{"formula": "4H-SiC", "case": "vanadium-on-silicon substitution neighboring an aluminum-on-silicon substitution, 4H polytype, charge -1, spin 1/2, on the hexagonal site of Si and the quasi-cubic site of Si, about Cs symmetry, nucleus: C with 3 Si at 1.86 to 1.88 Å and 1 V at 1.98 Å, 1.98 Å from the atom with the most spin", "xc": "HSE06 hybrid DFT", "isotropic HFCC for ¹³C [MHz]": -18.7, "anisotropic ¹³C HFC A_aniso (A∥ = A_iso + 2A_aniso) [MHz]": -0.88, "∫(ρ↑ − ρ↓) dV over the atom's Voronoi cell [electrons]": -0.014, "l = 0 projected spin population in the atom's PAW sphere [electrons]": -0.003, "atomic p spin population ρ_p (PAW sphere) [electrons]": -0.018}
{"formula": "α-quartz SiO2", "sg": "P3221", "case": "C on O's site next to interstitial K, charge +1, spin 1, about C1 symmetry, nucleus: C with 2 Si at 1.82 Å and 1 K at 2.75 Å, part of the defect and with the most spin", "xc": "HSE06 hybrid DFT", "isotropic HFCC for ¹³C [MHz]": 93.0, "anisotropic ¹³C HFC A_aniso (A∥ = A_iso + 2A_aniso) [MHz]": -37.1, "∫(ρ↑ − ρ↓) dV over the atom's Voronoi cell [electrons]": 1.684, "l = 0 projected spin population in the atom's PAW sphere [electrons]": 0.055, "atomic p spin population ρ_p (PAW sphere) [electrons]": 0.808}